Simulation summary

| crystal | symmetry | theory | mean radius of the first coordination shell around the sulfur site [Å] |
|---|---|---|---|
| Pd2S2IBr3 | Pm | r2SCAN+rVV10 | 2.486 |
| monoclinic ordered Ba₀.₅Sr₀.₅ScS₃ | Cm | r2SCAN meta-GGA | 2.704 |
| Rb2ThAu2S4 | C2/m | r2SCAN meta-GGA | 2.483 |
| CsHS | P21/m | r2SCAN meta-GGA | 1.344 |